According to RPBE+D4, interstitial N at the coincidence interface of Al-terminated θ-CuAl2(001) with two sheets of graphene (one solute atom per 1.08 nm², matched at 3:20 surface cells, rotated by 15°, graphene strained by 3.5% and -0.4%) (remark: not checked against measurements; an idealized interface, with no sites tried inside the graphene) has an E_seg,min (bulk interstitial reference in CuAl2, negative = bound) of 0.04 eV.
At the DFT-PBEsol level, interstitial O at the (211) twin boundary in θ-CuAl2 (one solute atom per 0.74 nm²) (remark: not checked against measurements) shows an E_seg,min (bulk interstitial reference in CuAl2, negative = bound) of -0.41 eV.